| formula | symmetry | case | theory | remark | result |
|---|---|---|---|---|---|
| the reaction RhCp(CO)2* → Rh(cyclo[CCHCHCHCH])(CO)2* + H* on Rh(100) | - | - | rev-vdW-DF2 | this method puts whole depositions too far uphill; an adsorbate's ring lies on the surface, and has nearly left its metal | reaction energy relative to isolated adsorbed species, without coadsorbate interactions -0.58 eV |
| pristine Ta(110) | - | ordered monolayer of the sulfonic acid C8H18O3S (R-SO3H → RSO3* + ½ H2, R = octyl), 4.35 molecules/nm², 1 per cell | rev-vdW-DF2 | not checked against measurements | energy change per molecule on reaction of the gas with the uncoated surface (negative if energy is released) -3.07 eV; monolayer formation energy per unit area from the uncoated surface and the gas (negative if favourable) -13.3 eV/nm²; bare-substrate work function 4.98 eV |
| NbC | Fm-3m | in shear on (110) along [1-10], other stresses relaxed | r2SCAN | - | minimum acoustic wave modulus ρv_min² (7% shear strain) 153.4 GPa |
| free-standing (010) slab of polar orthorhombic (Pca21) Hf0.5Zr0.5O2 with 6 cation layers | - | [001] polar axis, layer-by-layer Hf/Zr ordering, biaxial strain ε = -1.5%, adsorbate-free | r²SCAN+rVV10 | not checked against measurements; it may have no barrier to the lower form; only metastable | surface energy per unit area (mean of both faces, relative to the equally strained crystal) 2.3 J m-2; total energy referenced to the zero-strain bulk monoclinic phase (space group P21/c) 669.0 meV per cation; energy relative to the most stable structure found for this film 147 meV per cation; absolute vacuum-level difference between the two surfaces 0.00 eV |
| cubic BAs | F-43m | Ta migration by the interstitial mechanism, path: the lowest for long-range travel, charge 0 | r2SCAN | a rival form or path lies close; not checked against measurements | migration energy E_m at ΔV/V_0 = -1.5% (hydrostatic) 3.266 eV; migration energy E_m at ΔV/V_0 = +1.5% (hydrostatic) 3.057 eV; minimum hopping barrier among orientations at ε_biaxial = -2% in the (001) plane 3.279 eV; minimum hopping barrier among orientations at ε_biaxial = +2% in the (001) plane 2.860 eV; minimum hopping barrier among orientations at ε = -1% under uniaxial stress σ ∥ [110] 3.138 eV; minimum hopping barrier among orientations at ε = +1% under uniaxial stress σ ∥ [110] 3.050 eV |
| polar orthorhombic Pca21 phase of ZrO2 codoped with nitrogen on 3.12% and chlorine on 3.12% of the anion sites | - | stress-free Zr32O60N2Cl2 supercell, uniform polarization switching through the Pbcm phase, oxygen passing through the cation planes | LDA | the same calculation in r2SCAN+rVV10 missed its lab check; real films switch at far lower fields | intrinsic coercive field for forward switching, from the steepest slope of the energy path 14.1 MV/cm; intrinsic coercive field from the maximum slope of the switching path, backward 13.9 MV/cm |
| bare cubic TaN(100), distorted | - | N atom (bonded to 3 C, and to Ta of the surface) of intact adsorbed NMe3, coverage 0.65 per nm² | r²SCAN ΔSCF on r²SCAN+rVV10 geometries | its lab check passed, but had no case like this; the thin slab distorts; the surface is metastable, as it has a lower form; the slab is probably too thin, so it may be 0.4 eV off | initial-state contribution to the N 1s core-level shift relative to the substrate peak 1.31 eV |
| pristine (10-10) face of AlN | - | ordered monolayer of the thiol C4H10S (R-SH → RS* + H*, R = butyl, H* on a surface anion), 2.59 molecules/nm², 2 per cell | rev-vdW-DF2 | - | tail gauche bond count 0 per cell; ⟨N_bonds⟩ (molecule–surface) 2 per molecule; bond length ⟨r(S_mol–Al_surf)⟩ 2.47 angstrom |
| gas-phase ligand exchange WO2Cl2 + Al(N(CH3)2)3 → WO2(N(CH3)2)Cl + Al(N(CH3)2)2Cl | - | - | ωB97X-D3(BJ) | - | ΔS_r(T = 298 K, P = 1 bar) 20.8 J/(mol K); ZPE contribution to the enthalpy of reaction 1.7 kJ mol⁻¹ |
| B1 magnesium oxide | - | Ni_Mg, spin state with total moment 2 μB for defect charge 0 and 1 μB for defect charge -1 | HSE06 | such barriers missed their lab check, and real ones can be far lower | classical electron capture barrier at charge 0 from the configuration coordinate diagram 0.02 eV; electron capture barrier from Marcus theory (initial charge state 0) 0.02 eV |
| cubic gallium arsenide | - | (S_As + H_i) complex, charge 0, C3v symmetry, local vibrational mode: the highest of 4, mainly a stretch of Ga-H | r2SCAN | - | harmonic vibrational frequency 1728 cm-1; harmonic wavenumber for a supercell of 64 lattice sites with single-k-point sampling 1730 cm-1; harmonic vibrational frequency of the deuterated defect (H → D) 1228 cm-1 |
| amorphous In-Ga-O with In:Ga = 1:2 | - | O atom (bonded to 3 Ga; 3.70 Å from the defect) at interstitial H (charge +1; as a hydroxyl; nearest metals Ga at 2.5 Å, Ga at 2.7 Å, Ga at 2.7 Å, In at 2.7 Å and Ga at 3.3 Å) | r2SCAN | such values missed their lab check; a learned potential made the glass | ¹⁷O quadrupolar coupling constant C_Q 5.30 MHz; EFG tensor asymmetry 0.48 |
| ordered In0.25Al0.75As | No. 215 | Bi at the Al position, ordered phase of the alloy | HSE06 | - | distance between Bi and its nearest neighbor As in the +2 charge state 2.68 angstrom; distance of the Bi atom from the lattice site, charge +2 0.00 angstrom; distance between Bi and its nearest neighbor As in the +1 charge state 2.75 angstrom; distance of the Bi atom from the lattice site, charge +1 0.00 angstrom; distance between Bi and its nearest neighbor As in the 0 charge state 2.79 angstrom; distance of the Bi atom from the lattice site, charge 0 0.01 angstrom |
| Os | P63/mmc | free-standing 1.08 nm thick (0001) film, 5 atomic layers, with 7.7 F atoms/nm² adsorbed in an ordered layer on the top face, 300 K, current along [1-100] | PBEsol on rescaled r²SCAN geometries | not checked against measurements | G_ball/W 17.8 G₀/nm; conductance per unit cross-section in the ballistic limit 1.28 ×10¹⁵ S/m²; ballistic G/A as a fraction of the bulk value 1.13; conductivity relative to bulk at the same constant relaxation time 0.808; G_bal/G_bal,clean along the same crystal direction 0.809 |
| 4H-silicon carbide | - | (Si_C + O_i) complex, 4H polytype, charge -1, spin 1/2, on the hexagonal site of C, about Cs symmetry, nucleus: C with 4 Si at 1.86 to 1.89 Å, 3.28 Å from the atom with the most spin | DD-PBE0 on HSE06 geometries | this charge is never the stable one | A_iso(¹³C) 27.2 MHz; dipolar part of the ¹³C hyperfine interaction, (A∥ − A_iso)/2 4.55 MHz; N↑ − N↓ in the atom's Voronoi cell 0.046 electrons |
| amorphous In-Ga-Zn oxide (In:Ga:Zn = 1:1:4) | - | Zn atom (bonded to 4 O; 3.82 Å from the defect) at an O vacancy with one H 3.8 Å away (charge -1; as H on metal; the missing O was bonded to 1 In, 1 Ga and 2 Zn; the metals nearest to the vacant site are Zn at 1.6 Å, In at 1.6 Å, Zn at 2.1 Å, Zn at 2.4 Å and Ga at 2.9 Å) | r2SCAN | such values missed their lab check; a learned potential made the glass; it may ionize in a larger cell; metals trap two of the electrons, and in HSE06 such forms are almost never as stable as charge +1 | nuclear quadrupole coupling constant C_Q of ⁶⁷Zn -15.0 MHz; EFG tensor asymmetry 0.67 |
| amorphous Ga-Zn-O with Ga:Zn = 1:5 | - | Zn atom (bonded to 4 O; to 5 O without the defect; 2.00 Å from the defect) at an O vacancy with one H 2.3 Å away (charge -1; as H on metal; the missing O was bonded to 1 Ga and 3 Zn; the metals nearest to the vacant site are Zn at 1.3 Å, Ga at 1.5 Å, Zn at 2.0 Å, Zn at 2.4 Å and Zn at 3.5 Å) | HSE06 on r²SCAN geometries | such values missed their lab check; a learned potential made the glass; metals trap two of the electrons, and in HSE06 such forms are almost never as stable as charge +1 | nuclear quadrupole coupling constant C_Q of ⁶⁷Zn -37.6 MHz |
| amorphous phase of In-Ga-Zn-O with 3:1:2 cation stoichiometry | - | Ga atom (bonded to 5 O; 3.46 Å from the defect) at interstitial H (charge -1; as a hydroxyl; nearest metals Zn at 2.6 Å, In at 2.8 Å, Ga at 2.8 Å, In at 2.8 Å and Zn at 2.9 Å) | HSE06 on r²SCAN geometries | such values missed their lab check; a learned potential made the glass; it may ionize in a larger cell; metals trap two of the electrons, and in HSE06 such forms are almost never as stable as charge +1 | ⁷¹Ga NMR quadrupolar coupling parameter C_Q -7.4 MHz |
| (10-14) surface of NiCl2 with one extra NiCl2 unit | - | reaction Ni(DME)* + 2 Cl* → NiCl2(DME)(g) (DME = 1,2-dimethoxyethane) at the added Ni atom (originally bonded to 4 Cl), 1.44 nm² surface cell | HSE06-D3(BJ)//r²SCAN+rVV10 | not checked against measurements | etch product desorption energy 1.72 eV |
| Si3H8(ads) → SiH3SiH2(ads) + SiH3(ads) on the Si-terminated (110) surface of Mo3Si at a CO precoverage of 3.0 nm⁻² | - | surface cell area 1.35 nm² | harmonic transition-state theory on optB88-vdW//rev-vdW-DF2 | the same calculation in rev-vdW-DF2 missed its lab check on clean surfaces' barriers | log10(reaction probability per collision from the gas) at 300 °C, site blocking by the layer ignored 0.0 |
| bare α-Al2O3(0001) | - | C atom (bonded to 3 H and B, and to Al of the surface) of intact adsorbed BMe3, coverage 0.73 per nm² | PBEsol ΔSCF on r²SCAN+rVV10 geometries | its lab check passed, but had no case like this | binding energy E_b of the carbon 1s level with respect to the vacuum level of the surface without adsorbates (calibrated to one measured line) 289.78 eV |
| gaseous SiCl(NH2)2 | - | name: diamidochlorosilicon | binary-encounter-Bethe (BEB) theory on Hartree-Fock orbitals with an ωB97M-V threshold | this method missed its lab check | maximum total electron ionization cross section σ_max 11.2 Å² |
| MgZn3Se4 | P-43m, No. 215 | K_i, atomically ordered alloy | DD-RSH-CAM | this charge state isn't settled | distance between K and its nearest neighbor Se in the -1 charge state 2.91 angstrom |
| adsorbed H atom on I-precovered Ir(111), I precoverage 4.8 × 10¹⁴ cm⁻² | - | surface cell area 1.03 nm² | rev-vdW-DF2 | - | net Bader charge of the adsorbate -0.10 e; change in surface work function after adsorption 0.01 eV; maximum harmonic vibrational wavenumber of the adsorbate 2094 cm-1 |
| clean C54-TiSi2(001) | - | Cl atom (bonded to W, and to Ti of the surface; one of 4 alike) of intact adsorbed WCl5, coverage = 0.64/nm2 | r²SCAN ΔSCF on r²SCAN+rVV10 geometries | not checked against measurements; the thin slab distorts; the surface is metastable, as it has a lower form; at best metastable, as a reacted form is lower | Cl 2p3/2 binding energy shift relative to Cl bonded to H in gas-phase HCl (work function of the adsorbate-free surface added) -4.97 eV; Cl 2p3/2 BE shift, initial-state part (adsorbate-free surface WF added, reference: Cl bonded to H in gas-phase HCl) -0.81 eV; electronic relaxation part of the work-function-corrected chlorine 2p3/2 XPS shift vs. Cl attached to H in HCl vapour (Φ of the adsorbate-free surface added) -4.16 eV |
| the gas-phase dissociative ionization e⁻ + Pd(NH2)(acac) → Pd(acac)⁺ + NH2 + 2 e⁻ | - | acac: acetylacetonato | ωB97M-V//ωB97X-D3(BJ) | not checked against measurements | minimum energy thermochemically required for the reaction at 0 K 9.72 eV |
| amorphous In-Zn oxide (In:Zn = 1:2) | - | In atom (bonded to 6 O; 2.94 Å from the defect) at interstitial H (charge -1; as H on metal; nearest metals Zn at 1.6 Å, Zn at 1.8 Å, Zn at 2.5 Å, In at 2.9 Å and Zn at 3.3 Å) | r2SCAN | not checked against measurements; a learned potential made the glass; usually not the lowest form at this charge; without the cell's charged background, about 0.2 eV higher per unit of positive charge; with the core hole its sign may differ | initial-state In 1s binding energy relative to the average for indium in the defect-free film -0.17 eV; change in the atom's initial-state In 1s binding energy on introducing the defect 0.08 eV |
| bare Ru(0001) | - | ordered monolayer of the thiol C6H6S (R-SH → RS* + ½ H2, R = phenyl) | BEEF-vdW on rev-vdW-DF2 geometries | not checked against measurements; a small difference, which magnifies errors; at one density or more, a ring has leant over, and binds through its carbons | differential reaction energy per molecule from 3.17 to 3.97 molecules/nm² (negative = favorable) -2.2 eV; differential reaction energy per molecule from 3.97 to 4.54 molecules/nm² (negative = favorable) -2.8 eV |
| near-interface Ge dangling bond with three Ge back-bonds at Al2O3/Ge(001) | - | 0.7 Å into the Ge from interface 1, the upper (001) face of Ge against Al2O3, total charge 0, reaction: Ge• + NH3 → Ge-NH2 + H | r2SCAN | one path at one site in one model; the bonds that change differ from those named; the released atom ends up bonded, not free; a carrier stays in the bands, so the reacting atoms have another charge; only H's modes are counted, with one too many at the saddle; not checked against measurements | ZPE correction to E_a,fwd with ordinary hydrogen (protium) -0.041 eV; zero-point energy correction to the forward activation energy, with deuterium -0.029 eV; ZPVE correction to the reverse reaction barrier with H -0.007 eV; ΔE_ZPE,rev (D) -0.005 eV; zero-point energy correction to the reaction energy, with hydrogen -0.034 eV; difference in zero-point energy between products and reactants, with deuterium -0.024 eV |
| amorphous In-Ga-Zn oxide (In:Ga:Zn = 1:3:6) | - | Ga atom (bonded to 4 O; 3.59 Å from the defect) at interstitial H (charge -1; as H on metal; nearest metals Zn at 1.7 Å, Ga at 1.9 Å, Zn at 2.1 Å, Ga at 2.4 Å and Zn at 2.9 Å) | HSE06 on r²SCAN geometries | such values missed their lab check; a learned potential made the glass; usually not the lowest form at this charge | ⁷¹Ga NMR quadrupolar coupling parameter C_Q -9.6 MHz |
| silver (Ag) | Fm-3m, No. 225 | N–vacancy complex, equilibrated vacancies, P_N2 = 1 bar, provided no compound phase forms | r²SCAN+rVV10 on rescaled r²SCAN geometries | not checked against measurements; a site further from the vacancy may bind it more | log10 of the nitrogen solubility (atoms per host atom) at 100 °C -55.5; log10 of the nitrogen solubility (atoms per host atom) at 400 °C -32.2; log10 of the nitrogen solubility (atoms per host atom) at 800 °C -21.3 |
| ZB indium phosphide | - | O_i, charge state q = 0 | r²SCAN + T-matrix | not checked against measurements; rough, as an atom is too loosely held to be harmonic | lowest-lying phonon scattering resonance frequency, phase-shift derived, sharp or broad 0.90 THz |